First-principles data

With r2SCAN+rVV10 on r2SCAN geometries, we obtain for an interstitial Ag atom in organosilicate glass (SiCOH) with a single methyl group per Si (most stable site in each amorphous cell, cell-averaged) (remark: not checked against measurements; the glass is a bond-switching model) a (+1/0) donor level above the valence band of 3.41 eV and a (0/−1) acceptor level above the valence band of 4.23 eV.
With rev-vdW-DF2, we obtain for the reaction CH3CH(CH3)N* → CH3C(CH3)N* + H* on Al-terminated Ni2Al3(10-11) (remark: this method missed its lab check) a barrier height from the adsorbed reactant to the transition state of 0.64 eV.
Calculations on an In atom (bonded to 5 O at 2.05 to 2.17 Å) in amorphous-phase In2O3 (pristine, quenched model 6) with r2SCAN with semicore states (remark: such values missed their lab check, which had only other elements; a learned potential made the glass) yield an indium-115 quadrupolar coupling C_Q of -235 MHz.
With r2SCAN molecular dynamics, we obtain for the recoil ejection of OH from the surface of 2×1 reconstructed Si0.5Ge0.5(100) surface, each dimer atom bearing one H, with O added at a density of 13.1 per square nanometre (one run with OH recoiling as a unit at an initial 7.268 eV along the outward normal, bound to the surface by 1 O–Si bond, its O starting 0.26 Å below the uppermost atom, 1.22 nm² supercell at 0 K) a sphere-integrated magnetic moment on the OH fragment after 6.23 fs of 0.00 μB, a sphere-integrated magnetic moment on the OH fragment after 13.83 fs of 0.00 μB, a sphere-integrated magnetic moment on the OH fragment after 22.8 fs of 0.47 μB, a sphere-integrated magnetic moment on the OH fragment after 34.8 fs of 0.63 μB, a sphere-integrated magnetic moment on the OH fragment after 49.8 fs of 0.67 μB and a sphere-integrated magnetic moment on the OH fragment after 66.3 fs of 0.67 μB.
With optB88-vdW//rev-vdW-DF2, we obtain for the reaction Si2H6* → 2 SiH3* on Rh(111) precovered with 1.3 hfac per nm² (1.57 nm² cell, hfac: hexafluoroacetylacetonate) (remark: the same calculation in rev-vdW-DF2 missed its lab check on clean surfaces' barriers; the path may rise further; only an estimate, as no saddle converged; further bonds break past the saddle) a reverse activation energy relative to the separately adsorbed products of 4.29 eV and an ETS relative to the gas-phase reactant of -0.26 eV.
With r2SCAN ΔSCF, we obtain for a Ga atom (neighbours O at 1.82, 1.84, 1.84 and 1.88 Å; nearest metal Ga at 3.08 Å) in a-InGaZnO (In:Ga:Zn = 3:1:1) (pristine, quenched model 6) (remark: not checked against measurements; a learned potential made the glass) a Ga 2p chemical shift in binding energy, referenced to the average of all Ga sites in the defect-free film of -0.23 eV.
With r2SCAN on HSE06 geometries, we obtain for F on O's site next to Sr on Hf's site in HfO2 in Pca21 (charge 0, spin 1/2, on the O site with 3 Hf at a mean 2.10 Å, about C1 symmetry, nucleus: Sr with 7 O at 2.31 to 3.04 Å and 1 F at 2.44 Å, part of the defect, 2.33 Å from the atom with the most spin) (remark: this charge is never the stable one; the electron may be partly the host's own; the isotropic part lacks core polarization) an a_iso(⁸⁷Sr) of -23.6 MHz and a dipolar hyperfine coupling constant T of ⁸⁷Sr (A∥ = a_iso + 2T) of -7.14 MHz.
Calculations on an O atom (bonded to 2 Si at 1.61 Å with an angle of 134°; 2.6 Å from the defect's centre; 1.3 Å into the amorphous SiO2 from the Si/SiO2 interface at the channel's upper face) at interstitial O (charge 0; 0.8 Å into the Si from the Si/SiO2 interface at the channel's upper face) in a stack of HfO2 on SiO2/Si(001) with PBEsol ΔSCF on HSE06 geometries (remark: atoms' shifts narrowly missed their lab check; one small model of the interface) yield an O 1s XPS chemical shift from the mean line inside the amorphous SiO2 on the top face of the channel in the defect-free stack of -0.34 eV, an initial-state term of the O 1s binding-energy shift relative to the average line in the amorphous SiO2 on the channel's top face without the defect of -0.16 eV and a final-state ΔEB of O 1s relative to the mean line in amorphous SiO2 on the channel's upper surface without the defect of -0.18 eV.
With DFT-HSE06, we obtain for a Ti atom occupying a Zr lattice site adjacent to a Si atom occupying a Zr lattice site (Ti_Zr–Si_Zr) in monoclinic zirconium dioxide (charge +1, spin 1/2, about C1 symmetry, nucleus: Ti with 6 O at 1.81 to 2.29 Å, part of the defect, 4.85 Å from the atom with the most spin) (remark: a lower, rearranged state exists) a local spin population from Voronoi analysis of 0.000 electrons.
With RPBE on r2SCAN geometries, we obtain for Rh diffusion by exchange with a vacancy in hexagonal AlTi2C in P6_3/mmc (on the Al sublattice, in a pair with one Al vacancy) (remark: not checked against measurements) a vacancy–solute binding energy, positive for attraction of 0.23 eV.
With LAK on r2SCAN geometries, we obtain for an O atom (bonded to 2 Ga and 2 Zn at 1.86 to 2.21 Å) in amorphous gallium zinc oxide with an atomic Ga:Zn ratio of 1:1 (pristine, quenched model 3) (remark: such values missed their lab check; a learned potential made the glass; the sign means little, as η is near 1) an electric quadrupole coupling constant C_Q of the O-17 nucleus of 2.08 MHz.
Calculations on a Hf atom (bonded to 6 O at 1.99 to 2.63 Å; bonded to the added O; 2.5 Å into the monoclinic HfO2(010) from the electrode's outer plane) at interstitial O (1.5 Å outside the electrode's outer plane) in a stack of monoclinic-phase HfO2(010) between two Mo(110) electrodes with PBEsol ΔSCF on r2SCAN geometries (remark: atoms' shifts narrowly missed their lab check; one small model of the interface; without the defect, a final state screened by an electron from the metal, up to 1 eV under the poorly screened one; a final state screened by an electron from the metal, up to 1 eV under the poorly screened one; the frozen core made Hf's shifts 21% too large in test molecules) yield a XPS binding-energy shift of Hf 4f from the same atom's defect-free value of 0.22 eV, an initial-state contribution to the Hf 4f core-level shift relative to the same atom without the defect of 0.13 eV and a final-state contribution to the Hf 4f core-level shift relative to the same atom without the defect of 0.09 eV.
With DFT-HSE06, we obtain for a P atom occupying a N lattice site adjacent to a Li atom occupying a Ga lattice site (P_N–Li_Ga) in α-gallium nitride (ground-state structure at each charge state q) (remark: not checked against measurements) a (−1/−2) double acceptor level above the valence band of 1.97 eV, a rate of change with pressure of ET − EV for the (-1/-2) level of 13 meV/GPa and a pressure dependence of the (-1/-2) level depth below EC, d(EC − ET)/dP of 26 meV/GPa.
Calculations on substitutional N on an O site near the amorphous Al2O3/amorphous InGaZn4O7 interface (0.8 Å deep in the a-Al2O3 layer measured from interface 1, bonded to 2 Al and 1 Zn) with TASK (remark: one site in one model; shallow levels aren't counted) yield a q(EF = E_VBM), a-InGaZn4O7 of 0.00 e and a stable charge state at the CBM of amorphous InGaZn4O7 of -1 e.
With optB88-vdW//rev-vdW-DF2, we obtain for the reaction Co(tmeda)Cl2* + O* → Co(CH3N(CH3)CH2CHN(CH3)CH3)Cl2* + OH* on Co(0001) (tmeda: tetramethylethylenediamine) (remark: the same calculation in rev-vdW-DF2 missed its lab check; a bond is so stretched that an adsorbate may be little more than its pieces; the barrier may be far too high, as the path may not begin at the reactant's lowest pose; further bonds break past the saddle) a barrier height from the separately adsorbed reactants of 2.74 eV.
Calculations on the etch step (*O)2SiF(OH) + HF(g) + NH3(g) → (*O)2SiF2 + H2O(g) + NH3(g) (HF replacing OH, with NH3 as the proton's relay) on amorphous SiO2 with 4.1 OH per nm² (at a site where one Si atom starts bonded to F at 1.59, O at 1.59, O at 1.61, O at 1.63 Å, 1.45 nm² cell) with rev-vdW-DF2//r2SCAN+rVV10 (remark: not checked against measurements; a proton is already shared or passed in the adsorbed state; one patch of a glass that a learned potential made; one site of one small amorphous model; the reference surface relaxed to a lower form; the surface is metastable, as it has a lower form) yield an E_ads of both molecules together before reaction (negative if bound) of -1.57 eV.
Calculations on the gas-phase conversion of Ta(CH3O)Cl4 to Ta(CH3O)2Cl3 via protonolysis by CH3OH with release of HCl with ωB97M-V//ωB97X-D3(BJ) (remark: this method missed its lab check on activation energies) yield an enthalpy barrier at 298 K with respect to the free reactants on the singlet potential energy surface of -15.8 kJ mol⁻¹.
Calculations on cubic CdTe (cadmium telluride) in F-43m ((111)[-1-12] shear loading, all other σij = 0) with DFT-r2SCAN (remark: past the first instability in r2SCAN) yield a separation of the cadmium–tellurium neighbours most extended by the load when sheared to 28% strain of 2.935 angstrom, a separation of the cadmium–tellurium neighbours most extended by the load when sheared to 31.5% strain of 2.971 angstrom, a separation of the cadmium–tellurium neighbours most extended by the load when sheared to 35% strain of 3.020 angstrom, a separation of the cadmium–tellurium neighbours most extended by the load when sheared to 38.5% strain of 3.084 angstrom, a separation of the cadmium–tellurium neighbours most extended by the load when sheared to 40.2% strain of 3.123 angstrom and a separation of the cadmium–tellurium neighbours most extended by the load when sheared to 42% strain of 3.186 angstrom.
With r2SCAN+rVV10, we obtain for the reaction In(CH3)3(g) → In(CH3)2* + CH3* (dissociative adsorption; In(CH3)2 goes to the N atom and CH3 to the Al atom) at two top atoms that face each other across a trough (bare Al and bare N) on clean AlN(10-10) (1.23 nm² cell) a formed In-N bond length in the final state (FS) of 2.38 angstrom and a formed C-Al bond length in the final state (FS) of 2.00 angstrom.
Calculations on the reaction SiF2* → SiF* + F* on Si-terminated HfSi(210) (axes b < c < a) with RPBE//rev-vdW-DF2 yield a barrier height from the adsorbed reactant to the transition state of 0.23 eV and an ETS relative to the gas-phase reactant of -1.12 eV.
Calculations on a ferroelectric o-phase (Pca21) ZrO2 (111) layer between two grounded Ru (0001) contacts (6 cation planes thick, hcp Ru strained to fit the film, abrupt single-domain model, polarization counted from cubic fluorite, with 1/2 H added for each outermost cation at its top interface, polarized toward the top interface, at the interface that the polarization points toward) with r2SCAN+rVV10 (remark: not checked against measurements) yield a maximum height of the film's O atoms above its outermost cation plane of 0.85 angstrom.
Calculations on the band of the antisymmetric C-H stretch of CH3 bonded to Si (4 modes per cell) at the reacting site after the step SiMe3(NMe2) → SiMe3* + NMe2* on bare β-Ga2O3(010) (1.4 nm² cell) with DFT-PBEsol (remark: not checked against measurements; the product may have lower forms) yield an out-of-plane IR intensity per cell of 14 km/mol.
With r2SCAN on r2SCAN+rVV10 geometries, we obtain for the reaction Si-O + H2 → Si-H + H-O of one molecule with one Si-O bond in vitreous Al2SiO5 (for cleavage of an individual 1.57 Å Si–O bond chosen for a low-lying transition state, target Si bearing 4 O, departing O shared by 1 Si and 1 Al, bridging angle 147°) (remark: barely checked against measurements; a learned potential made the glass; other bonds change too; probably about 0.2 eV too low, to judge by coupled cluster on molecules; the search is unsure in glasses with a metal; the highest of 2 saddles; the attacked bond doesn't fully break) a saddle-point energy (isolated molecule + pristine glass taken as zero) of 1.58 eV and an E_act with respect to the molecule's most favorable state next to the bond of 1.38 eV.
Calculations on Si on C's site (charge +2; 2.6 Å into the 4H-SiC from the interface; nearest its centre are Si at 0.0 Å, C at 1.9 Å and C at 1.9 Å) in a stack of SiO2/4H-SiC(11-20) with PBEsol on HSE06 geometries (remark: atoms' shifts narrowly missed their lab check; one small model of the interface; includes a wider rearrangement of the stack; atoms move off their sites) yield a mean initial-state Si 2p core-electron binding energy shift (ΔCEBE) induced by the defect on 2 atoms lying 3.0 Å from its centre, the lower in value of 2 classes at that radius of 0.71 eV, a defect-induced Si 2p XPS binding energy shift in the initial-state approximation for the one atom of the higher-valued of 2 types located 3.0 Å from the center of the defect of 2.63 eV, a defect-induced Si 2p XPS binding energy shift in the initial-state approximation for an atom located 3.1 Å from the center of the defect, ranked 3rd of the 3 types there in descending order of value of 0.58 eV, a change in Si 2p binding energy on introducing the defect (initial-state model, single-atom value, 2nd highest among 3 kinds of site 3.1 Å from the defect centre) of 0.64 eV, a defect-induced chemical shift of the silicon 2p binding energy (initial state, one atom, highest value among 3 environments at 3.1 Å from the defect centre) of 1.06 eV and an initial-state shift in the 2p binding energy of one silicon atom caused by the defect centered 3.2 Å away of 1.51 eV.
Calculations on a N atom occupying an O lattice site adjacent to a N atom occupying an O lattice site (N_O–N_O) in cubic MgO (magnesium oxide) in Fm-3m (charge +2, D2h symmetry, local vibrational mode: the highest of 2, mainly a stretch of N-N) with DFT-r2SCAN (remark: its lab check passed, but had no case like this) yield a change in harmonic vibrational wavenumber upon ¹⁵N labeling of both ¹⁴N atoms in the defect of -44.5 cm^-1.
Calculations on an O atom (bonded to 2 In and 1 Zn; 3.53 Å from the defect) at an O vacancy with one H 2.6 Å away (charge -1; as H on metal; the missing O was bonded to 2 In and 2 Zn; the metals nearest to the vacant site are In at 1.6 Å, In at 2.0 Å, Zn at 2.2 Å, Zn at 2.3 Å and Ga at 3.4 Å) in amorphous InGaZnO4 of low density (5.24 g/cm³) with LAK on r2SCAN geometries (remark: such values missed their lab check; a learned potential made the glass; metals trap two of the electrons, and in HSE06 such forms are almost never as stable as charge +1) yield an electric quadrupole coupling constant C_Q of the O-17 nucleus of 4.89 MHz.
With DFT-r2SCAN, we obtain for SiC in F-43m (in compression along [110], other stresses relaxed) (remark: not checked against measurements; approximate; only a few wavevectors were tested) a critical true stress σc (elastic instability occurs first) of 97.9 GPa and a nominal compressive strain at the onset of instability of 13.7 %.
Calculations on Ti at the Σ9 (221)[1-10] symmetric tilt grain boundary in bcc Mo (1.12 solute atoms per nm²) with DFT-r2SCAN (remark: this method missed its lab check) yield a ΔE_seg of the lowest-energy segregation site vs. the most stable bulk Mo site (negative = favourable) of -0.29 eV.
Calculations on the aqueous cleavage of the Si-Sb bond of Si(OH)3-SbH2 (a cluster model of antimony-doped silicon) by HF (plus 3 explicit H2O, etchant conc. 1 M, proceeding associatively) with PBE0-D3(BJ)/SMD//B3LYP-D4 (remark: this method missed its lab check) yield a largest free energy barrier at 25 °C measured from the reactants or any preceding minimum of 54.1 kJ mol⁻¹ and a log10(k_Eyring/s⁻¹) per bond at 25 °C with 1 mol/L etchant of 3.3.
Calculations on the reactant complex of the gas-phase protolysis Ir(acac)3 + CH3OH → Ir(CH3O)(acac)2 + Hacac (singlet; Hacac: acetylacetone (enol), acac: acetylacetonate) with ωB97X-D3(BJ) yield a S − ΣS(free reactants) at 298 K, 1 bar of -140.5 J/(mol K) and a Hirshfeld fragment charge (first reactant) of 0.08 e.
Calculations on the product complex of the gas-phase ligand exchange AlH(CH3)2 + Al(N(CH3)2)3 → AlH(N(CH3)2)(CH3) + Al(N(CH3)2)2(CH3) (singlet state) with ωB97M-V//ωB97X-D3(BJ) (remark: not checked against measurements) yield a ΔH_298 with respect to the isolated reactants of -246.6 kJ mol⁻¹.
With DFT-HSE06, we obtain for O_i near the interfaces of the ZrO2/SiO2/Si(001) stack (2.4 Å into the amorphous SiO2 from interface 3, the second interface of SiO2 with ZrO2, bonded to 2 Si at charge 0, bonded to 2 Si at charge -2, Fermi level at the VBM of Si, against O2 molecules) (remark: one site in one model; not converged with the cell's size; not checked against measurements) a defect formation energy E_f for q = -2 of -0.59 eV.